{"formula": "amorphous InGaZnO4 bearing 6.9 OH groups per square nanometer", "case": "Cl atom (in a molecule with no bond to the surface; accepting 2 H bonds from O) of intact adsorbed SiMe3Cl, adsorbate coverage of 0.86 per nm²", "xc": "HSE06 ΔSCF on r²SCAN+rVV10 geometries", "remark": "its lab check passed, but had no case like this; one small patch, and a learned potential made the glass; the surface is metastable, as it has a lower form; partly dissociated, with a bond stretched by over 18%; at best metastable, as a reacted form is lower", "binding energy E_b of the chlorine 2p3/2 level with respect to the vacuum level of the surface without adsorbates (calibrated to one measured line) [eV]": 202.39}
{"formula": "MoSi2", "sg": "#139", "case": "random distribution of molybdenum vacancies, 5.8 defects per 100 lattice sites, i.e. 17% of the Mo sublattice", "xc": "r²SCAN on PBEsol geometries", "DOS at E_F [states/(eV atom)]": 0.097}
{"formula": "gaseous GeMe3(acac)", "case": "name: (acetylacetonato)trimethylgermane", "xc": "r²SCAN-D4//ωB97X-D3(BJ)", "remark": "not checked against measurements; the ion is at best metastable", "adiabatic electron affinity (AEA) [eV]": 0.20, "first VDE of the corresponding monoanion [eV]": 0.63}
{"formula": "self-trapped holes (a peroxide at charge +2) in amorphous In-Ga-Zn oxide (In:Ga:Zn = 3:1:2)", "case": "on atoms within a few Å of an O site at the top of the valence band, originally bonded to Zn at 1.86 Å, Zn at 1.92 Å, Zn at 1.96 Å", "xc": "HISS", "remark": "a learned potential made the glass; not checked against measurements, and a related check on crystals missed; a single hole may be bound too weakly; one site in one model", "(+/2+) thermodynamic transition level below the conduction band edge [eV]": 1.43, "(0/+) thermodynamic transition level below the conduction band edge [eV]": 1.87, "(+/2+) thermodynamic transition level above the valence band edge [eV]": 1.75, "(0/+) thermodynamic transition level above the valence band edge [eV]": 1.31}
{"formula": "W2C", "sg": "#162", "case": "Cu interstitial", "xc": "r2SCAN", "Cu Bader charge [e]": -0.28, "Cu magnetic moment [μ_B]": 0.0, "trace of the relaxation volume tensor [Å3]": 10.0, "nearest Cu–C separation [Å]": 2.22, "nearest Cu–W separation [Å]": 2.42}
{"formula": "gas-phase reaction CH3CH2OH + cyclo[NHSiH2NHSiH2] → CH3CH2OSiH2NHSiH2NH2", "case": "second reactant: a molecular model of a silazane ring of two Si; surface modeled: silicon nitride", "xc": "ωB97X-D3(BJ)", "remark": "a structure keeps a stray imaginary mode", "separation between the Si and N atoms of the second reactant's reacting bond [Å]": 1.73, "Mayer bond order in reactant 2 of the Si–N bond involved in the reaction": 1.05, "Hirshfeld stockholder charge on the Si atom where the second reactant reacts [e]": 0.42}
{"formula": "an isolated pair of neutral H and Mn atoms", "case": "lowest electronic state found, relative to the separate atoms", "xc": "scalar-relativistic MP2", "remark": "not checked against measurements", "two-body interaction energy at 0.6 Å separation [eV]": 35.74, "two-body interaction energy at 0.7 Å separation [eV]": 20.75, "two-body interaction energy at 0.8 Å separation [eV]": 12.18, "two-body interaction energy at 0.9 Å separation [eV]": 7.039, "two-body interaction energy at 1 Å separation [eV]": 4.072}
{"formula": "transition state of the gas-phase ligand exchange Mo(CH2CHCH2)Cp(CO)2 + AlH3 → MoH(CH2CHCH2)(CO)2 + AlH2Cp", "case": "singlet channel, step 1 out of 2", "xc": "ωB97X-D3(BJ)", "interatomic distance R(Mo-C) for the bond cleaved during the reaction [Å]": 2.36, "molybdenum-carbon bond order from Mayer analysis for the bond that the reaction breaks": 1.35, "interatomic distance R(Al-H) for the bond cleaved during the reaction [Å]": 1.59, "aluminum-hydrogen bond order from Mayer analysis for the bond that the reaction breaks": 0.74, "r(Mo–H) for the bond made in the reaction [Å]": 2.32, "Mo-H Mayer bond order (bond formed by the reaction)": 0.18}
{"formula": "AlH2Br* → AlHBr* + H* on Mo(110)", "xc": "harmonic transition-state theory on optB88-vdW//rev-vdW-DF2", "remark": "the same calculation in rev-vdW-DF2 missed its lab check on barriers", "log10 of the rate constant of the forward reaction in s⁻¹ at 200 °C": 12.6, "log10 of the rate constant of the forward reaction in s⁻¹ at 300 °C": 12.7, "log10 of the rate constant of the forward reaction in s⁻¹ at 400 °C": 12.7, "log10 of the fraction of gas-phase collisions with the surface that lead to reaction at 300 °C": 0.0}
{"formula": "reaction SiFN(CH3)2* → N(CH3)2* + SiF* on Ni-terminated δ-Ni2Si(100) (axes b < a < c)", "xc": "harmonic transition-state theory on optB88-vdW//rev-vdW-DF2", "remark": "the same calculation in rev-vdW-DF2 missed its lab check on barriers", "log10 of the rate constant of the forward reaction in s⁻¹ at 200 °C": 1.8, "log10 of the rate constant of the forward reaction in s⁻¹ at 300 °C": 3.8, "log10 of the rate constant of the forward reaction in s⁻¹ at 400 °C": 5.2, "log10 k_b (s⁻¹ per site, unit coverages) at 300 °C": 7.4}
{"formula": "Pt(MeCp)Me3 adsorbed on bare Si0.5Ge0.5(100), with buckled dimers (p(2×2))", "case": "non-dissociative adsorption, θ = 0.82 nm⁻²", "xc": "ωB97M-V//r²SCAN+rVV10", "remark": "the same calculation in r2SCAN+rVV10 missed its lab check; partly dissociated, with a bond stretched by over 18%; one random arrangement of the alloy; at best metastable, as a reacted form is lower in r2SCAN+rVV10", "adsorption energy (negative if bound) [eV]": -2.00}
{"formula": "a-In-Ga-O (cation ratio In:Ga = 1:1)", "case": "O atom (bonded to 2 In and 1 Ga; to 2 In and 2 Ga without the defect; 2.55 Å from the defect) at an O vacancy (charge 0; the missing O was bonded to 2 In and 1 Ga; nearest metals Ga at 1.5 Å, In at 1.7 Å, In at 2.7 Å, Ga at 3.1 Å and Ga at 3.2 Å)", "xc": "r2SCAN", "remark": "such values missed their lab check; a learned potential made the glass", "¹⁷O quadrupolar coupling constant C_Q [MHz]": 4.19, "quadrupolar asymmetry": 0.79}
{"formula": "the gas-phase dissociative ionization e⁻ + AgCl(CO) → AgCl + CO⁺ + 2 e⁻", "xc": "CCSD(T)//ωB97X-D3(BJ)", "remark": "not checked against measurements", "thermochemical onset at 0 K [eV]": 15.12}
{"formula": "wz-ZnO with a cation-site Cd concentration of 25%", "case": "(0001) growth plane, +2% biaxial strain, one quasi-random Zn36Cd12O48 simulation cell, free of domain walls", "xc": "PBEsol", "remark": "not checked against measurements; the gap is narrow, which makes responses unsure", "e33 [C m⁻²]": 1.68, "e31 [C m⁻²]": -0.49, "e15 [C m⁻²]": -0.43, "piezoelectric modulus e31,f of a laterally clamped film [C m⁻²]": -1.60}
{"formula": "SiH* adlayer on C49-TiSi2(021) (Si termination, a < c < b)", "case": "surface cell area 1.36 nm²", "xc": "RPBE//rev-vdW-DF2", "remark": "not checked against measurements; the surface itself rearranges", "integral formation energy per adsorbate at 11.1 nm⁻², SiH4(g)/H2(g) references [eV]": 0.01}
{"formula": "Al3Sc", "sg": "#221", "case": "one C atom captured by the Al monovacancy", "xc": "PBEsol on rescaled r²SCAN geometries", "remark": "not checked against measurements", "log10 of the vacancy-to-host-atom ratio at which half of the carbon is trapped at 100 °C": -1.7, "log10 of the vacancy-to-host-atom ratio at which half of the carbon is trapped at 400 °C": -1.3, "log10 of the vacancy-to-host-atom ratio at which half of the carbon is trapped at 800 °C": -1.1}